We ran DFT-r2SCAN on an interstitial B atom in argutite (germanium dioxide) (charge +3) and found that its distance from B to O (the 4 nearest O) is 1.49 Å and its stretching force constant between B and O (the 4 nearest O) is 10.0 eV/Å².
We ran DFT-HSE06 on B substituting for In in ZnInGaO4 (indium gallium zinc oxide) (space group R3m) (ordered model, charge +3, 1 unpaired electron, B relaxed off the site) and found that its distance from B to O (the 4th nearest O among the neighbors of B and of its starting site) is 1.51 Å, its stretching force constant between B and O (the 4th nearest O among the neighbors of B and of its starting site) is 8.5 eV/Å², its distance from B to O (the 5th nearest O among the neighbors of B and of its starting site) is 2.46 Å, its stretching force constant between B and O (the 5th nearest O among the neighbors of B and of its starting site) is 2.4 eV/Å², its distance from B to O (the 6th nearest O among the neighbors of B and of its starting site) is 3.01 Å and its stretching force constant between B and O (the 6th nearest O among the neighbors of B and of its starting site) is 0.3 eV/Å².